1. SrNi4Ga2 (I4/mcm): r²SCAN average Bader charge of Sr 1.31 e, average Bader charge of Ni -0.37 e, average Bader charge of Ga 0.08 e
2. RbK2Mg2F7 (I4/mmm): r²SCAN VB1–VB2 splitting 0.00 eV
3. Cu2MnSnTe3S (Cm): r²SCAN+rVV10 modulus of the manganese nuclear quadrupole coupling e²Qq/h 23.3 MHz, highest-frequency Mn NQR line 6.98 MHz, electric field gradient (EFG) V_zz at tin nuclei 4.72 ×10²¹ V/m², EFG asymmetry parameter η at the Sn site 0.23, electric field gradient (EFG) V_zz at sulfur nuclei 9.65 ×10²¹ V/m², EFG asymmetry parameter η at the S site 0.11
4. Ti2Pd9Au (P4/mmm): r²SCAN real permittivity ε′ at 633 nm -4.2, imaginary dielectric function ε_2(633 nm) 39
5. C9H8MnO8 (P-1): r²SCAN+rVV10 energy above the convex hull 119 meV/atom, cohesive energy 5.19 eV/atom, density ρ 2.11 g/cc
6. Y8ZnSe4S3 (R-3m): r²SCAN unscreened intraband plasma energy 3.39 eV, minimum unscreened plasma energy over polarizations 2.86 eV, lowest bulk plasmon energy 16.92 eV, Q_LSP (−ε′/ε″) at 633 nm 0.50, solar energy absorption of an opaque layer 47 %, luminous transmittance T_lum for a 10 nm thin film 58 %
7. Cu3AsTe4 (I-42m): r²SCAN+rVV10 elastic modulus c11 80.7 GPa, elastic modulus c12 51.1 GPa, elastic modulus c13 49.8 GPa, elastic modulus c33 77.7 GPa, elastic modulus c44 29.9 GPa, elastic modulus c66 27.4 GPa
8. Ag3NbS4 (Pmn2_1): r²SCAN shifted to the HSE06 gap refractive index along the a axis at 589 nm 3.21, real part of the refractive index for E ∥ b at 589 nm 3.25, refractive index along the c axis at 589 nm 3.36
9. Cs2NdTmSe4 (P2/m): r²SCAN+rVV10 E_f -2.0 eV/atom
10. Ce2NiB10 (Pbam): r²SCAN Ce magnetic moment 0.59 μ_B, Ni magnetic moment 0.04 μ_B
11. SrIn4 (I4/mmm): r²SCAN electric field gradient (EFG) V_zz at strontium nuclei 1.38 ×10²¹ V/m², EFG asymmetry parameter η at the Sr site 0.00, modulus of the strontium nuclear quadrupole coupling e²Qq/h 10.2 MHz, highest-frequency Sr NQR line 1.70 MHz
12. Ag2CdP2S6 (C2/c): r²SCAN+rVV10 pressure derivative of the band gap 39.3 meV/GPa, calculated derivative of the band gap with respect to ln V -1.36 eV, calculated volume deformation potential of the minimum direct band gap -1.36 eV, bulk modulus (K) 34.5 GPa